## t-zirconium(IV) oxide, W replacing Zr
r2SCAN results
nearest-neighbour W–O distance, charge state -4: 1.93 Å
W off-site displacement, q = -4: 0.66 Å

## zircon (ZrSiO4), W interstitial
r2SCAN results
nearest-neighbour W–O distance, charge state +6: 1.76 Å
nearest-neighbour W–O distance, charge state +5: 1.77 Å
nearest-neighbour W–O distance, charge state +2: 2.09 Å
nearest-neighbour W–O distance, charge state +1: 2.15 Å
nearest-neighbour W–O distance, charge state 0: 2.14 Å
nearest-neighbour W–O distance, charge state -1: 2.15 Å

## α-quartz germanium(IV) oxide (No. 152), W interstitial
HSE06 results
remark: the guest may have taken a host atom's site; this charge state isn't settled
nearest-neighbour W–O distance, charge state +6: 1.74 Å

## rhombohedral IGZO (ZnInGaO4) (No. 160), W replacing Zn
r2SCAN results
nearest-neighbour W–O distance, charge state +4: 1.81 Å
W off-site displacement, q = +4: 0.02 Å
nearest-neighbour W–O distance, charge state +3: 1.83 Å
W off-site displacement, q = +3: 0.09 Å

## monoclinic hafnium(IV) oxide (No. 14), W replacing Hf
DD-RSH-CAM results
nearest-neighbour W–O distance, charge state +2: 1.85 Å
W off-site displacement, q = +2: 0.04 Å
nearest-neighbour W–O distance, charge state +1: 1.90 Å
W off-site displacement, q = +1: 0.05 Å
nearest-neighbour W–O distance, charge state 0: 2.01 Å
W off-site displacement, q = 0: 0.05 Å

## ferroelectric lithium metatantalate (No. 161), W interstitial
DD-RSH-CAM results
nearest-neighbour W–O distance, charge state +1: 2.11 Å
nearest-neighbour W–O distance, charge state 0: 2.13 Å

## α-Al2O3 (R-3c), interstitial W
r2SCAN results
remark: the guest may have taken a host atom's site
nearest-neighbour W–O distance, charge state +5: 1.85 Å
nearest-neighbour W–O distance, charge state +4: 1.91 Å
nearest-neighbour W–O distance, charge state +3: 2.01 Å

## cuprite (red copper oxide), W interstitial
r2SCAN results
remark: this charge state isn't settled
nearest-neighbour W–O distance, charge state +1: 1.87 Å
nearest-neighbour W–O distance, charge state 0: 1.85 Å